GaAl$_2$N$_3$ (P4/nmm) (under biaxial strain of +2.4% in the (110) plane) was studied in BLYP, where its ΔE vs. the undeformed cell equals 8.844 meV/atom and its average in-plane stress (σ$_{xx}$ + σ$_{yy}$)/2 (tensile > 0) equals 6.293 GPa. Within PET-OMat-S (machine-learned potential), ordered Sn$_{0.5}$Ge$_{0.5}$ (P-6m2) (uniaxial strain ε = +0.75% along [0001]) is found to have a V/N of 30.2 Å³ per atom. infinite-layer CaCuO$_2$ was studied in PBEsol+D4, where its lowest zone-centre optic mode frequency (negative when imaginary) equals 124.3 cm^-1. Within DFT (PBEsol), Al$_4$PAsSb$_2$ (I-4) is found to have an electron effective mass m* of 0.31 m₀. CoNi$_5$ (P4/mmm) (under uniaxial strain of +1.6% in the [110] direction, other dimensions fixed) was studied in DFT (PBEsol), where its calculated band gap E$_g$ equals 0.00 eV. Within MACE-MPA-0 (machine-learned potential), spinel CdIn$_2$O$_4$ (Fd-3m) (under biaxial strain of +2.4% in the (111) plane) is found to have a ΔE vs. the undeformed cell of 10.83 meV/atom and an average in-plane stress (σ$_{xx}$ + σ$_{yy}$)/2 (tensile > 0) of 4.856 GPa. K2Li4BiSb (Pmm2) (-1.5% uniaxial strain along [001]) was studied in MACE-MPA-0 (machine-learned potential), where its ΔE vs. the undeformed cell equals 0.274 meV/atom and its uniaxial normal stress (compression negative) equals -0.206 GPa. Cs$_2$AgRhCl$_6$ (P-3m1) was studied in vdW-DF3-opt2 (remark: without LO-TO splitting), where its maximum zone-center phonon frequency (no LO-TO splitting) equals 300 cm^-1. Within HSE06 hybrid DFT, Rb$_2$LiGaF$_6$ (Fm-3m) is found to have a calculated band gap E$_g$ of 8.85 eV. SrAu$_2$Al (R-3m) was studied in DFT (PBEsol), where its bulk modulus K equals 64 GPa. Cr$_4$PdGaS$_8$ (F-43m) was studied in DFT-LDA, where its N(E) within ~0.4 eV of E$_F$ equals 0.503 states/eV per atom, its spin polarization near the Fermi level equals 56.78 % and its maximum atom-resolved spin moment equals 2.746 Bohr magnetons. In2SnPb (I-4m2) (+2% uniaxial strain along [010]) was studied in SOGGA, where its calculated band gap E$_g$ equals 0.00 eV. K$_2$CdSiTe$_4$ (I-42m) was studied in DFT (PBEsol), where its V/N equals 31.9 Å³ per atom. Within r²SCAN+D3(BJ)-ATM, ScZn$_2$BiO$_6$ (R3) is found to have a static dielectric constant κ of 19.7. Within HSEsol+SOC, delafossite PdCoO2 (R-3m) (+0.8% biaxial strain in the (10-10) plane) is found to have a V/N of 10.0 Å³ per atom. Within DFT (PBEsol), LaSc3GaN5 (R3m) (on the lattice of YSc3GaN5) is found to have a calculated band gap E$_g$ of 0.00 eV. Within PET-MAD-S 1.6 (machine-learned potential), ReB$_3$ (R-3m) is found to have a formation energy from the elements of -0.13 eV atom⁻¹. Within r2SCAN meta-GGA, Ba$_2$PbGeO$_6$ (P2$_1$) is found to have a harmonic mean of the directional hole effective masses of 3.951 m₀, a polycrystalline shear modulus in the Voigt-Reuss-Hill approximation of 25.36 GPa, a Hill Young's modulus E$_H$ of 66.07 GPa, a Voigt-Reuss-Hill Poisson ratio ν$_{VRH}$ of 0.302 and a polycrystalline longitudinal elastic wave velocity v$_l$ of 3.900 km s⁻¹. RbKZn$_2$As$_2$ (P-3m1) was studied in vdW-DF3-opt2 (remark: doubtful: the gap is so narrow that the bands may be inverted), where its harmonic mean of the directional hole effective masses equals 0.049 m₀. Within DFT (PBEsol), TiTaNbAl (F-43m) (same cell size and shape as TiTaMoAl) is found to have a N(E) within ~0.2 eV of E$_F$ of 0.860 states/eV per atom and an avg. Fermi velocity v$_F$ of 3.075 10⁵ m/s. Within MACE-MPA-0 (machine-learned potential), stranskiite (CuZn$_2$As$_2$O$_8$) is found to have a lowest zone-centre optic mode frequency (negative when imaginary) of 88.12 cm^-1. ZnPb$_3$O$_4$ (Pmm2) was studied in rVV10, where its lowest zone-centre optic mode frequency (negative when imaginary) equals 49.65 cm^-1. Within AM05, TiPtCuIn (F-43m) is found to have a V/N of 15.5 Å³ per atom. B4P3Sb (Amm2) (-0.75% uniaxial strain along [001]) was studied in PET-MAD-S 1.6 (machine-learned potential), where its V/N equals 13.1 Å³ per atom. Within optB88-vdW, B$_5$N$_2$P$_2$As (I-4m2) is found to have a harmonic mean of the directional hole effective masses of 0.289 m₀. Within MS2, BaSrZr2O6 (Imm2) (remark: doubtful: it includes the strain energy of another functional's geometry) is found to have a formation energy from the elements of -3.49 eV atom⁻¹. Within r2SCAN meta-GGA, GeSiS4 (I-4) is found to have a lowest zone-centre optic mode frequency (negative when imaginary) of 112.3 cm^-1, an average κ$_L$ at 300 K of 9.447 W/(m K), a phonon thermal conductivity perpendicular to the c-axis at 300 K of 8.277 W/(m K), a c-axis κ$_{lat}$ at 300 K of 11.79 W/(m K) and a Tr(κ$_L$)/3 at 300 K with zero isotopic mass variance of 9.669 W/(m K). Cu2STe (R3m) was studied in DFT-LDA, where its N(E) within ~0.2 eV of E$_F$ equals 0.742 states/eV per atom and its avg. Fermi velocity v$_F$ equals 4.905 10⁵ m/s. Within DFT (PBEsol), Ba$_2$Mg$_3$Ge (R-3m) is found to have a formation energy from the elements of -0.24 eV atom⁻¹. Within DFT (PBEsol), Mo$_2$Ru$_2$CoIrSi$_6$ (Fmm2) (under +1.2% shear between [010] and [001]) is found to have a lowest zone-centre optic mode frequency (negative when imaginary) of 118.2 cm^-1. CsCu$_3$S$_2$ (C2/m) was studied in r²SCAN+rVV10, where its calculated E$_g$^dir equals 0.989 eV. Cs5CuSbAs (R3m) was studied in optPBE-vdW, where its V/N equals 42.8 Å³ per atom.